Simulation summary

| formula | space group | functional | zz component of the Pb electric-field-gradient tensor in its principal axis system [×10²¹ V/m²] | Pb quadrupolar asymmetry parameter η_Q |
|---|---|---|---|---|
| PdPb2Cl6 | P21/c, no. 14 | r2SCAN+rVV10 | 9.44 | 0.55 |